[DFT-r2SCAN] BaBiSbO6 in P-31c, #163: strongest Raman line = 588 cm-1, strongest Raman line percent of area = 72, strongest Raman line efficiency = 690 ×10⁻⁹ per cm per sr, total Raman efficiency = 950 ×10⁻⁹ per cm per sr, mean electronic permittivity = 3.63
[DFT-r2SCAN] Ga5As3S3 in Pmm2, #25: strongest Raman line = 120 cm-1, strongest Raman line percent of area = 41, strongest Raman line efficiency = 2000 ×10⁻⁹ per cm per sr, total Raman efficiency = 4700 ×10⁻⁹ per cm per sr, mean electronic permittivity = 7.90